r2SCAN+D3(BJ) gives a neutral Cu vacancy (site 2 of 2) in CaMg6Cu6 in C2/m (26-atom cell, from the pure elements) (remark: doubtful: it includes the strain energy of another functional's geometry) a formation enthalpy of 1.33 eV.
HISS gives a neutral Mg monovacancy (V_Mg) (site 2 of 3) in Al₂Mg₆Sr in P4/mmm, no. 123 (72-site supercell) a DOS within ~0.4 eV of E_F of 0.385 states/eV per atom.
HSE06 predicts that a neutral Pb vacancy (site 1 of 4) in Pb4SeTe3 in Pm (32-atom cell) has a computed widest band gap in the vicinity of the Fermi level of 0.636 eV.
PBEsol gives a neutral Ir antisite on the Si site (Ir_Si) (next to 8 Ru) in IrRu₇Si₈ in Fmmm, no. 69 (32-site supercell) (remark: doubtful) a DOS within ~0.4 eV of E_F of 0.412 states/eV per atom.